{"compound": "monoclinic Ba2NiPtO6", "space_group": "P21/m", "system": "face: (1 1 1)", "method": "r2SCAN", "surface energy of the most stable (111) termination [J/m^2]": 1.21}